Crystal & Symmetry & Functional & Shear modulus (Hill average) [GPa] & Young's modulus (Hill average) [GPa] & Elastic constant C11 [GPa] & Elastic constant C12 [GPa] & Elastic constant C13 [GPa] & Elastic constant C33 [GPa] \\
\hline
Ag$_{9}$InGeBi & P3m1 & PET-OMAD-S (machine-learned potential) & 18.38 & 51.64 & 118.9 & 77.03 & 72.80 & 128.9 \\